Task: estimate the evGW0@r2SCAN result for trigonal W$_2$SSe$_2$Te [P3m1].
Answer: calculated band-gap energy 1.19 eV

Q: What does HSE06+D3(BJ) give for triclinic C$_2$H$_7$N$_3$S$_2$ [P$\bar{1}$]?
A: The calculated band-gap energy is 2.55 eV.

Task: estimate the vdW-DF3-opt2 result for hexagonal Ba$_2$SrCl$_6$ [P$\bar{6}$2m].
Answer: calculated band-gap energy 4.24 eV

Q: What does HSE give for Na3InCl6 [R3]?
A: The calculated band-gap energy is 5.09 eV.

Q: What does HSE give for orthorhombic titanium monotelluride (TiTe) [Cmcm]?
A: The calculated band-gap energy is 0.00 eV.

Task: estimate the HSE result for monoclinic TiNbSi$_4$ [C2/m].
Answer: calculated band-gap energy 0.00 eV

Task: estimate the PBEsol+DMFT result for Zn2V2Se3S3 [Pm].
Answer: calculated band-gap energy 0.00 eV

Task: estimate the PBEsol+SOC result for orthorhombic AuPd$_3$ [Cmmm].
Answer: calculated band-gap energy 0.00 eV

Q: What does HSE give for tetragonal AgCdSeF [P4/nmm] (at the lattice parameters of AgPbSeF)?
A: The calculated band-gap energy is 0.00 eV.

Q: What does optB88-vdW give for Nb2Ir2In [P4/mbm]?
A: The calculated band-gap energy is 0.00 eV.

Q: What does PBE0@PBE give for cubic silica (SiO$_2$) [Fd$\bar{3}$m]?
A: The calculated band-gap energy is 7.98 eV.
Measurements on SiO2 (phase not stated) find a band gap of 9.0 eV (300 K).

Q: What does vdW-DF2 give for tetragonal silver indium selenide (AgInSe$_2$) [P4$_2$/m] (uniaxial [100] strain of +0.5%)?
A: The calculated band-gap energy is 2.13 eV.
In experiments on unstrained AgInSe2 (I-42d), the band gap is 1.18 eV.

Q: What does r²SCAN give for NbW2Al [P4/mmm] (P4/mmm order with 33% unlike pairs)?
A: The calculated band-gap energy is 0.00 eV.

Task: estimate the r2SCAN+SOC result for trigonal Rh$_2$Au [P$\bar{3}$m1].
Answer: calculated band-gap energy 0.00 eV

Q: What does HISS give for monoclinic Zr$_4$Ir$_4$Si$_3$Ge [Pm]?
A: The calculated band-gap energy is 0.00 eV.

Task: estimate the HSE result for trigonal MoSn$_2$S$_2$Se$_4$ [P3m1] (at 4.5 gigapascals).
Answer: calculated band-gap energy 0.00 eV

Q: What does HSE12s give for cubic barium bismuthate (BaBiO$_3$) [Pm$\bar{3}$m] (at 6 gigapascals)?
A: The calculated band-gap energy is 0.00 eV.

Task: estimate the vdW-DF3-opt1 result for orthorhombic RuCo$_4$Al$_5$ [Cmmm] (-2.4% isotropic strain within the (001) plane).
Answer: calculated band-gap energy 0.00 eV

Q: What does HSE give for orthorhombic Li$_8$SnGeO$_8$ [Amm2] (sheared by +1.5% between the [010] and [001] axes)?
A: The calculated band-gap energy is 5.05 eV.

Task: estimate the r2SCANh result for Sr6AsP2At3 [C2/m] (+2% uniaxial strain along [100]).
Answer: calculated band-gap energy 2.43 eV

Q: What does PBEsol+DMFT give for rhombohedral Co$_4$Ag$_3$ [R$\bar{3}$m] (uniaxial [11$\bar{2}$0] strain of +1.5%)?
A: The calculated band-gap energy is 0.00 eV.

Q: What does HSEsol give for monoclinic InGa$_5$Te$_3$Se$_3$ [Cm]?
A: The calculated band-gap energy is 1.59 eV.

Task: estimate the HSEsol result for CsCl-type tin telluride (at 2 gigapascals).
Answer: calculated band-gap energy 0.00 eV
In the lab, SnTe (phase not stated) at ambient pressure shows a band gap of 0.3 eV (4.2 K, direct, band order inverted at L).

Q: What does TM give for tetragonal TaFePt$_2$ [I4/mmm] (magnetic ordering: UUD)?
A: The calculated band-gap energy is 0.00 eV.